Simulation summary

Within HSE06 (relaxed in HSE06), a substitutional fluorine impurity (F_O) in low-density (4.75 g cm⁻³) amorphous InGaZnO4 (remark: a learned potential made the glass; not checked against measurements) is found to have a standard deviation over sites of the reaction energy for filling the O vacancy from ½F2 (charge 0 when empty, +1 when filled, Fermi level at the CBM) of 0.41 eV.